First-principles data

crystal & space group & system & functional & remark & result \\
\hline
Cu$_{3}$Ge & #221 & - & r2SCAN meta-GGA & - & a-axis length 3.673 Å; theoretical density 8.819 g/cm³; mean distance to the closest neighbouring atom 2.597 Å; shortest Cu nearest-neighbor distance 2.597 Å \\
NaTlCdSe$_{2}$ & #12 & - & PET-OMAD-S (machine-learned potential) & - & volume 27.5 Å3/atom \\
Pt2CuB & P-3m1 & - & DFT-LDA & - & formation energy -0.07 eV per atom \\
NaBe4P3 & R-3m & on the lattice of NaBe4As3 & HSE06 hybrid DFT & - & calculated band gap E$_{g}$ 1.52 eV \\
B19 VPt & Pmma & +1.5% uniaxial strain along [001] & LAK & - & N(E) within ~0.2 eV of E$_{F}$ 1.012 states/eV per atom; average v$_{F}$ 3.152 10⁵ m/s; E$_{strained}$ − E$_{unstrained}$ 3.041 meV per atom; σ (uniaxial, tension positive) 4.901 GPa \\
NaBiTe2 & R3m & - & DFT-LDA & - & harmonic mean of the directional hole effective masses 0.533 m₀ \\
BiMoN$_{3}$ & #63 & on the lattice of YMoN3 & HSE06 hybrid DFT & - & calculated band gap E$_{g}$ 1.02 eV \\
PbB$_{2}$SnO$_{6}$ & #148 & +3% uniaxial strain along [0001], other dimensions held & DFT (PBEsol) & - & calculated E$_{g}$ (direct) 3.874 eV \\
B$_{6}$N$_{5}$P & #25 & - & DFT (PBEsol) & - & Debye temperature Θ$_{D}$ from the average sound velocity 1627 K \\
Ni$_{4}$BC & #123 & - & PET-OMat-S (machine-learned potential) & without LO-TO splitting & highest optical phonon frequency at Γ 581 cm-1 \\
MoPt & P4/nmm & - & DFT (PBEsol) & - & calculated band gap E$_{g}$ 0.00 eV \\
Ta$_{5}$Mo & #123 & - & HSE06 hybrid DFT & - & volume 17.6 Å3/atom \\
ordered InSe$_{0.5}$S$_{0.5}$ & #8 & - & r2SCAN+D3(BJ) & - & a-axis length 11.61 Å; cell parameter along the b axis 4.024 Å; theoretical density 5.567 g/cm³; mean distance to the closest neighbouring atom 2.591 Å; cell angle beta (conventional cell) 110.4 °; minimum first-shell coordination distance d$_{min}$ of Se 2.666 Å \\
Cd$_{8}$S$_{6}$SeTe & #160 & -1% uniaxial strain along [0001] & r2SCAN meta-GGA & - & volume 26.8 Å3/atom \\
LuFe$_{2}$Si$_{2}$ & #139 & - & HISS & - & N(E) within ~0.2 eV of E$_{F}$ 0.312 states/eV per atom \\
K2NiF4-type Sr$_{2}$VO$_{4}$ & - & - & mBEEF & - & N(E) within ~0.2 eV of E$_{F}$ 0.281 states/eV per atom; spin polarisation in the vicinity of the Fermi level 99.64 %; highest spin moment of any atom 1.052 μB \\
CuTl$_{3}$Sb$_{2}$Te$_{2}$ & #115 & - & r2SCAN meta-GGA & without LO-TO splitting & highest optical phonon frequency at Γ 147 cm-1 \\
MgCdSeTe & R3m & - & PET-OMAD-S (machine-learned potential) & - & volume 30.3 Å3/atom \\
ZrTe & #129 & - & SevenNet-l3i5 (machine-learned potential) & - & highest phonon frequency at q = 0 for the cell used in the calculation 155.6 cm-1 \\
Zr$_{2}$InSn & #123 & - & HSE06 hybrid DFT & - & calculated band gap E$_{g}$ 0.00 eV \\
Ag$_{2}$GaBSSe$_{3}$ & #1 & +2% biaxial strain in the (001) plane & r2SCAN meta-GGA & - & E$_{strained}$ − E$_{unstrained}$ 3.361 meV per atom; direction-averaged in-plane stress σ$_{ip}$ (positive for tension) 1.260 GPa \\
AgZn$_{2}$InSe$_{4}$ & #121 & -4.5% biaxial strain in the (001) plane & AM05 & - & calculated band gap E$_{g}$ 0.41 eV \\
RbLi2YCl6 & R-3 & +3.6% shear strain between [0001] and [1-100] & HSE06 hybrid DFT & without LO-TO splitting & highest optical phonon frequency at Γ 315 cm-1 \\
TiNi4 & I4/m & - & EAM (force field) & - & incompressibility 153 GPa \\